First-principles data

| formula | symmetry | functional | electrons per atom (filled shells, Sn 5p) | band centre from the Fermi level (filled shells, Sn 5p) [eV] |
|---|---|---|---|---|
| orthorhombic Sc<sub>2</sub>Ir<sub>5</sub>Sn | Pbam | r²SCAN | 2.9 | -4.09 |